Relaxed structures from a DFT study of P at the coincidence interface of Rh(111) with bcc Ta(110)

They can include metastable forms and reference structures, such as a clean host or a free molecule. Learned potentials proposed many of the starting structures, and made any amorphous part.

A periodic cell (PRh83Ta40), relaxed in r2SCAN with the first 22 atoms held:
124
Lattice="-4.0309 6.9817 0 -6.7181 -6.9817 0 -1.6862 0.5122 24.852" pbc="T T T"
Ta -6.962 -2.056 20.617
Ta -7.423 0.761 20.642
Ta -2.049 0.761 20.642
Ta -5.618 4.926 20.617
Ta -9.33 -3.496 20.652
Ta -9.821 -0.754 20.651
Ta -4.446 -0.754 20.651
Ta -10.343 2.073 20.652
Ta -4.969 2.073 20.652
Ta -7.986 3.486 20.652
Rh -5.959 -2.443 22.842
Rh -4.616 4.539 22.842
Rh -7.479 -4.71 22.873
Rh -8.701 -2.368 22.888
Rh -7.414 -0.171 22.936
Rh -8.74 2.199 22.877
Rh -3.366 2.199 22.877
Rh -6.136 2.272 22.873
Rh -7.358 4.614 22.888
Rh -6.07 6.811 22.936
Rh -10.134 -0.016 22.974
Rh -4.759 -0.016 22.974
Rh -7.075 -6.036 0.29
Rh -8.387 -3.706 0.292
Rh -5.711 -3.682 0.274
Rh -9.748 -1.377 0.298
Rh -4.373 -1.375 0.301
Rh -7.092 -1.343 0.311
Rh -1.717 -1.346 0.312
Rh -5.728 0.948 0.296
Rh -8.431 0.997 0.313
Rh -3.056 0.995 0.314
Rh -7.04 3.276 0.297
Rh -4.365 3.3 0.269
Rh -7.071 -4.452 2.473
Rh -8.417 -2.129 2.482
Rh -5.732 -2.123 2.485
Rh -3.039 -2.127 2.487
Rh -9.765 0.198 2.478
Rh -7.08 0.208 2.481
Rh -4.387 0.2 2.489
Rh -1.703 0.203 2.485
Rh -8.414 2.547 2.482
Rh -5.716 2.532 2.481
Rh -3.038 2.538 2.482
Rh -4.385 4.855 2.484
Rh -5.741 -5.224 4.65
Rh -7.076 -2.897 4.673
Rh -4.389 -2.897 4.673
Rh -8.417 -0.563 4.667
Rh -5.731 -0.559 4.669
Rh -3.044 -0.563 4.681
Rh -7.08 1.773 4.654
Rh -4.385 1.764 4.674
Rh -1.698 1.764 4.667
Rh -5.73 4.087 4.683
Rh -3.043 4.083 4.681
Rh -4.39 6.416 4.681
Rh -7.08 -1.35 6.841
Rh -8.423 1.014 6.833
Rh -7.081 -5.983 6.862
Rh -8.428 -3.666 6.878
Rh -5.738 -3.685 6.851
Rh -9.757 -1.333 6.871
Rh -4.399 -1.345 6.871
Rh -5.728 0.985 6.869
Rh -3.047 0.969 6.905
Rh -7.086 3.338 6.872
Rh -4.388 3.32 6.872
Rh -5.724 5.636 6.883
P -4.451 0.58 8.879
Rh -5.747 -2.161 9.004
Rh -7.121 0.231 8.967
Rh -7.106 -4.4 9.068
Rh -8.41 -2.071 9.055
Rh -3.076 -1.974 9.057
Rh -1.61 0.211 9.079
Rh -9.746 0.26 9.057
Rh -3.07 2.497 9.128
Rh -8.423 2.581 9.062
Rh -5.759 2.59 9.068
Rh -4.368 4.861 9.057
Rh -5.499 -0.429 10.857
Rh -10.972 -0.588 11.245
Rh -9.626 -2.854 11.317
Rh -4.286 -2.828 11.303
Rh -8.32 -0.427 11.274
Rh -7.078 1.782 11.29
Rh -1.707 1.768 11.336
Rh -6.998 -2.721 11.39
Rh -2.972 -0.421 11.356
Rh -9.807 1.879 11.363
Rh -5.708 4.202 11.357
Rh -4.439 1.92 11.485
Ta -5.964 -0.041 13.394
Ta -7.804 -4.192 13.564
Ta -5.417 -2.835 13.562
Ta -8.378 -1.478 13.557
Ta -2.967 -1.514 13.57
Ta -11.362 0.046 13.571
Ta -8.832 1.325 13.575
Ta -3.458 1.325 13.641
Ta -6.43 2.715 13.557
Ta -4.103 4.189 13.558
Ta -9.32 -3.51 15.926
Ta -6.888 -2.14 15.919
Ta -9.847 -0.72 15.92
Ta -4.485 -0.73 15.888
Ta -7.392 0.651 15.891
Ta -7.962 3.456 15.912
Ta -5.544 4.85 15.937
Ta -6.328 -4.917 15.951
Ta -2.038 0.667 15.954
Ta -4.99 2.064 15.954
Ta -7.816 -4.206 18.285
Ta -5.426 -2.806 18.256
Ta -8.375 -1.407 18.267
Ta -3.007 -1.411 18.269
Ta -11.314 -0.011 18.295
Ta -5.943 -0.02 18.277
Ta -8.892 1.39 18.276
Ta -3.528 1.389 18.283
Ta -6.471 2.771 18.278
Ta -4.082 4.184 18.267

A periodic cell (PRh84Ta40), relaxed in r2SCAN with the first 22 atoms held:
125
Lattice="-4.0309 6.9817 0 -6.7181 -6.9817 0 -1.6862 0.5122 24.852" pbc="T T T"
Ta -6.962 -2.056 20.617
Ta -7.423 0.761 20.642
Ta -2.049 0.761 20.642
Ta -5.618 4.926 20.617
Ta -9.33 -3.496 20.652
Ta -9.821 -0.754 20.651
Ta -4.446 -0.754 20.651
Ta -10.343 2.073 20.652
Ta -4.969 2.073 20.652
Ta -7.986 3.486 20.652
Rh -5.959 -2.443 22.842
Rh -4.616 4.539 22.842
Rh -7.479 -4.71 22.873
Rh -8.701 -2.368 22.888
Rh -7.414 -0.171 22.936
Rh -8.74 2.199 22.877
Rh -3.366 2.199 22.877
Rh -6.136 2.272 22.873
Rh -7.358 4.614 22.888
Rh -6.07 6.811 22.936
Rh -10.134 -0.016 22.974
Rh -4.759 -0.016 22.974
Rh -7.064 -6.038 0.278
Rh -8.375 -3.709 0.275
Rh -5.702 -3.686 0.25
Rh -9.739 -1.378 0.282
Rh -4.367 -1.38 0.281
Rh -7.083 -1.347 0.291
Rh -1.711 -1.346 0.299
Rh -5.719 0.945 0.276
Rh -8.422 0.994 0.295
Rh -3.047 0.995 0.296
Rh -7.034 3.273 0.277
Rh -4.358 3.3 0.252
Rh -5.719 -2.137 2.448
Rh -5.706 2.527 2.444
Rh -3.021 2.537 2.449
Rh -7.052 -4.457 2.454
Rh -8.398 -2.133 2.451
Rh -3.028 -2.134 2.458
Rh -9.749 0.197 2.458
Rh -7.065 0.198 2.454
Rh -4.375 0.192 2.453
Rh -1.689 0.202 2.461
Rh -8.4 2.534 2.452
Rh -4.368 4.856 2.456
Rh -5.716 -5.223 4.633
Rh -7.059 -2.903 4.645
Rh -4.374 -2.9 4.634
Rh -8.4 -0.57 4.64
Rh -5.714 -0.587 4.619
Rh -3.028 -0.567 4.641
Rh -7.057 1.758 4.617
Rh -4.367 1.755 4.612
Rh -1.684 1.758 4.639
Rh -5.711 4.09 4.626
Rh -3.01 4.088 4.627
Rh -4.368 6.418 4.64
Rh -5.732 0.938 6.747
Rh -4.34 3.347 6.75
Rh -7.061 -5.979 6.818
Rh -8.401 -3.666 6.834
Rh -5.713 -3.667 6.83
Rh -7.057 -1.355 6.827
Rh -4.379 -1.353 6.815
Rh -9.732 -1.335 6.82
Rh -8.392 0.991 6.815
Rh -3.041 0.993 6.826
Rh -7.052 3.312 6.781
Rh -5.698 5.643 6.814
Rh -5.53 2.432 8.794
Rh -7.087 -4.403 9.05
Rh -8.404 -2.1 9.035
Rh -5.73 -2.116 9.02
Rh -3.011 -2.002 8.969
Rh -9.753 0.237 8.969
Rh -7.049 0.186 9.017
Rh -4.381 0.195 9.049
Rh -1.684 0.244 8.988
Rh -8.485 2.495 9.011
Rh -4.346 4.861 9.028
Rh -3.001 2.573 9.05
P -6.791 3.217 10.288
Rh -11.071 -0.451 11.071
Rh -5.733 -0.578 11.219
Rh -8.503 -0.547 11.216
Rh -3.089 -0.332 11.344
Rh -1.789 1.806 11.285
Rh -9.721 -2.856 11.37
Rh -7.083 -2.819 11.372
Rh -4.386 -2.79 11.434
Rh -4.583 1.932 11.448
Rh -9.915 1.824 11.458
Rh -7.232 1.533 11.583
Rh -5.652 4.479 11.655
Ta -11.395 -0.022 13.511
Ta -7.833 -4.226 13.572
Ta -8.352 -1.465 13.57
Ta -5.965 0.037 13.637
Ta -3.492 1.339 13.616
Ta -5.508 -2.8 13.672
Ta -3.072 -1.468 13.665
Ta -8.896 1.34 13.681
Ta -6.47 2.778 13.691
Ta -4.056 4.149 13.694
Ta -9.868 -0.726 15.917
Ta -2.052 0.662 15.943
Ta -6.366 -4.912 15.981
Ta -9.315 -3.527 15.97
Ta -6.927 -2.118 15.978
Ta -4.5 -0.717 15.99
Ta -7.435 0.676 15.985
Ta -5 2.069 16.012
Ta -7.997 3.475 15.993
Ta -5.57 4.856 15.985
Ta -7.826 -4.21 18.296
Ta -5.44 -2.801 18.291
Ta -8.391 -1.405 18.288
Ta -3.011 -1.404 18.301
Ta -11.324 -0.015 18.295
Ta -5.955 -0.009 18.319
Ta -8.916 1.39 18.3
Ta -3.533 1.389 18.302
Ta -6.485 2.779 18.317
Ta -4.091 4.179 18.282
